{"compound": "GaP", "space_group": "F4̄3m", "system": "(111) lamella of four hexagonal-stacked layers, both faces together, repeated every 50 Å", "method": "HSE06 on r2SCAN geometries", "remark": "not checked against measurements", "calculated band gap of the perfect crystal [eV]": 2.258}
{"compound": "SiC", "space_group": "P6₃mc", "system": "(3,1) single Shockley-type stacking fault on (0001), 4H polytype, Zhdanov numbers counted towards the Si face, under 3% tensile strain along the plane's normal, counting the work against that constant stress, repeated every 52 Å", "method": "r2SCAN", "remark": "not checked against measurements", "calculated band gap of the perfect crystal [eV]": 2.407}
{"compound": "InAs", "space_group": "F4̄3m", "system": "extrinsic SF on (111), repeated every 56 Å", "method": "TASK on r2SCAN geometries", "remark": "not checked against measurements", "calculated band gap of the perfect crystal [eV]": 0.678}
{"compound": "BN", "space_group": "P63mc", "system": "inclusion of four cubically stacked layers on (0001), both faces together, repeated every 55 Å", "method": "TASK on r2SCAN geometries", "remark": "not checked against measurements", "calculated band gap of the perfect crystal [eV]": 6.301}
{"compound": "GaSb", "space_group": "F4̄3m", "system": "shifted (110) antiphase boundary, after sliding sideways from the ideal structure, repeated every 30 Å", "method": "HSE06 on r2SCAN geometries", "remark": "not checked against measurements", "calculated band gap of the perfect crystal [eV]": 0.763}
{"compound": "GaN", "space_group": "F4̄3m", "system": "coherent twin interface on the (111) plane, a rotation twin, repeated every 34 Å", "method": "TASK on r2SCAN geometries", "remark": "not checked against measurements", "calculated band gap of the perfect crystal [eV]": 2.884}
{"compound": "ZnS", "space_group": "F4̄3m", "system": "coherent twin interface on the (111) plane, a rotation twin, under 2% tensile biaxial strain in the plane, repeated every 34 Å", "method": "TASK on r2SCAN geometries", "remark": "not checked against measurements", "calculated band gap of the perfect crystal [eV]": 3.640}
{"compound": "AlSb", "space_group": "F4̄3m", "system": "coherent twin interface on the (111) plane, a rotation twin, under 3% tensile strain along the plane's normal, counting the work against that constant stress, repeated every 36 Å", "method": "HSE06 on r2SCAN geometries", "remark": "not checked against measurements", "calculated band gap of the perfect crystal [eV]": 1.674}
{"compound": "PbSe", "space_group": "Fm-3m", "system": "coherent twin boundary through the cations on (111), repeated every 28 Å", "method": "HSE06 on r2SCAN geometries", "remark": "not checked against measurements", "calculated band gap of the perfect crystal [eV]": 0.786}
{"compound": "CdTe", "space_group": "F4̄3m", "system": "coherent twin interface on the (111) plane, a rotation twin, repeated every 34 Å", "method": "HSE06 on r2SCAN geometries", "remark": "not checked against measurements", "calculated band gap of the perfect crystal [eV]": 1.512}
{"compound": "CdS", "space_group": "F4̄3m", "system": "(111) intrinsic stacking fault, repeated every 47 Å", "method": "TASK on r2SCAN geometries", "remark": "not checked against measurements", "calculated band gap of the perfect crystal [eV]": 2.653}
{"compound": "BAs", "space_group": "F4̄3m", "system": "coherent twin interface on the (111) plane, a rotation twin, under 2% compressive biaxial strain in the plane, repeated every 36 Å", "method": "r2SCAN", "remark": "not checked against measurements", "calculated band gap of the perfect crystal [eV]": 1.237}